formula, space group, system, functional, remark, result
NaLaZr₂O₆, "R3, rhombohedral", -2.25% axial strain in the [1-100] direction, r²SCAN, -, "energy relative to the unstrained cell 4.442 meV/atom; uniaxial stress, positive in tension -4.538 GPa"
Nb₆MnMg, "Pm-3, cubic", -0.8% axial strain in the [111] direction, r²SCAN+SOC, -, "energy relative to the unstrained cell 0.264 meV/atom; uniaxial stress, positive in tension -0.618 GPa"
CuMnO2, P-1, -2% biaxial strain in the (001) plane, SevenNet-0 (machine-learned potential), -, "energy relative to the unstrained cell 4.597 meV/atom; mean in-plane stress, positive in tension -3.184 GPa"
CoNi₄Cu₃, "P2/m, monoclinic", ε_biax = +2% in the (001) plane, EAM (force field), -, "energy relative to the unstrained cell 8.706 meV/atom; mean in-plane stress, positive in tension 5.689 GPa"
SnSi₄Ge₄C, "Cm, monoclinic", "biaxially strained by +2.25% in the (100) plane, cell otherwise fixed", HSE06, -, "energy relative to the unstrained cell 12.76 meV/atom; mean in-plane stress, positive in tension 4.350 GPa"
Ba₂LuWO₆, "P4/mmm, tetragonal", +2% axial strain in the [100] direction, MACE-MPA-0 (machine-learned potential), -, "energy relative to the unstrained cell 3.430 meV/atom; uniaxial stress, positive in tension 3.489 GPa"
W₂SO₅, "P4mm, tetragonal", shear strain of +3.6% between the [001] and [110] directions, r²SCAN, -, energy relative to the unstrained cell 0.546 meV/atom; shear stress 0.293 GPa
Hg₃SSe₂, "P3m1, trigonal", -1% axial strain in the [0001] direction, Stillinger-Weber (force field), -, "energy relative to the unstrained cell 0.551 meV/atom; uniaxial stress, positive in tension -0.646 GPa"
As₄Se₂S₃, "C2/c, monoclinic", -2.4% axial strain in the [100] direction, PET-MAD-S 1.6+D3(BJ) (machine-learned potential), -, "energy relative to the unstrained cell 2.354 meV/atom; uniaxial stress, positive in tension -1.278 GPa"
MoSiGe, "P3₂12, trigonal", ε_biax = +0.75% in the (11-20) plane, r²SCAN, -, "energy relative to the unstrained cell 2.184 meV/atom; mean in-plane stress, positive in tension 3.336 GPa"
PtPdSi₂, "P2₁/m, monoclinic", ε_biax = +1.2% in the (010) plane, PET-OMAD-S (machine-learned potential), -, "energy relative to the unstrained cell 2.024 meV/atom; mean in-plane stress, positive in tension 1.847 GPa"
Cs2HI, P4/mbm, +1% biaxial strain in the (001) plane, r²SCAN, -, "energy relative to the unstrained cell 0.486 meV/atom; mean in-plane stress, positive in tension 0.217 GPa"
W₄Mo₃, "R-3m, rhombohedral", "biaxially strained by +2.4% in the (0001) plane, cell otherwise fixed", EAM (force field), -, "energy relative to the unstrained cell 36.73 meV/atom; mean in-plane stress, positive in tension 14.79 GPa"
HfZrTiNi₄As₃P, "Pm, monoclinic", ε_biax = -1% in the (001) plane, PBEsol, -, "energy relative to the unstrained cell 2.798 meV/atom; mean in-plane stress, positive in tension -2.820 GPa"
RuZn₇, "Fm-3m, cubic", -1% axial strain in the [001] direction, PET-MAD-S 1.6 (machine-learned potential), -, "energy relative to the unstrained cell 0.251 meV/atom; uniaxial stress, positive in tension -0.648 GPa"
Ag2HgSnSTe3, Cm, -1.6% biaxial strain in the (010) plane, PBEsol, -, "energy relative to the unstrained cell 3.163 meV/atom; mean in-plane stress, positive in tension -1.028 GPa"
ZrNbW₄Cr₂N₄, "I4mm, tetragonal", "under uniaxial strain of +2.4% in the [001] direction, other dimensions fixed", PBEsol, doubtful, energy relative to the unstrained cell 10.44 meV/atom
Co4Ni, Immm, +1% biaxial strain in the (100) plane, EAM (force field), -, "energy relative to the unstrained cell 2.667 meV/atom; mean in-plane stress, positive in tension 3.720 GPa"
CdHfF6, P4/mmm, -0.75% biaxial strain in the (001) plane, SevenNet-0+D3(BJ) (machine-learned potential), -, "energy relative to the unstrained cell 1.579 meV/atom; mean in-plane stress, positive in tension -1.644 GPa"
Ca2SnO4, Pbam, -1.5% biaxial strain in the (010) plane, PBEsol+D3(BJ), -, "energy relative to the unstrained cell 4.477 meV/atom; mean in-plane stress, positive in tension -3.804 GPa"
Nb₄Mo₈IrRh₃, "Cm, monoclinic", ε_biax = -1.5% in the (001) plane, SevenNet-0 (machine-learned potential), -, "energy relative to the unstrained cell 9.523 meV/atom; mean in-plane stress, positive in tension -6.444 GPa"
HgTl₂PbBr₄, "C2/m, monoclinic", ε_biax = -1% in the (100) plane, SevenNet-l3i5 (machine-learned potential), doubtful: it relaxed to a cell whose proportions differ from the given one's by over 8%, "energy relative to the unstrained cell 0.267 meV/atom; mean in-plane stress, positive in tension -0.114 GPa"
Cd3Hg2S5, Imm2, -0.75% biaxial strain in the (001) plane, Stillinger-Weber (force field), -, "energy relative to the unstrained cell 0.896 meV/atom; mean in-plane stress, positive in tension -0.776 GPa"
monoclinic Pt₃Si, -, ε_biax = +0.75% in the (001) plane, CHGNet 0.3.0 (machine-learned potential), -, "energy relative to the unstrained cell 0.091 meV/atom; mean in-plane stress, positive in tension 0.337 GPa"